First-principles data

1. FrLuS$_2$, thin (11$\bar{2}$0)-oriented layer, about 8 Å thick, orientation given in the ordered crystal's axes, with potassium in place of the outermost francium: SG4 ionization potential 4.39 eV
2. WTe$_2$, point defect Se$_\text{Te}$ in a sheet, 12.5% Se doping: HSE06 (remark: doubtful) ionization potential 5.09 eV
3. La$_2$GaN$_3$(001) slab (space group C2/c), t$_{film}$ = 11.9 Å: HSE06 ionization potential 4.45 eV
4. Cu2GeSeTe2 (space group Imm2), (100) surface, 4.2 Å film: HSE12s (remark: doubtful: this k-mesh is coarse for a metal) ionization potential 5.40 eV
5. TlCuHfS$_3$(110) slab (space group Cmcm), t$_{film}$ = 7.1 Å: PBEsol ionization potential 5.16 eV
6. Tl$_2$MnCl$_2$Br$_4$(101) slab (space group I4/mmm), t$_{film}$ = 11.4 Å: PBEsol ionization potential 6.45 eV
7. BiF$_3$(100) slab (space group Cmcm), t$_{film}$ = 9.5 Å: HISS+SOC ionization potential 8.58 eV
8. Mn$_2$CoO$_6$, neutral point defect Co$_\text{Mn}$ in a sheet, supercell size: 27 atoms: r2SCAN (remark: not the ground state) ionization potential 8.42 eV
9. NaHClBr (space group Cm), (010) surface, 6.6 Å film: r2SCAN ionization potential 6.75 eV
10. HgIn$_2$PbCl$_4$(010) slab (space group C2/m), t$_{film}$ = 10.8 Å: r2SCAN ionization potential 5.05 eV
11. PbTiO$_3$(010) slab (space group C2/m), t$_{film}$ = 7.6 Å: r2SCAN ionization potential 5.31 eV; vs experimental value: PbTiO3 (P4mm): ionisation energy 6.9 eV (valence band maximum relative to vacuum)
12. Sr2HfTe4 (space group Pbam), (010) surface, 6.6 Å film: r2SCAN ionization potential 4.56 eV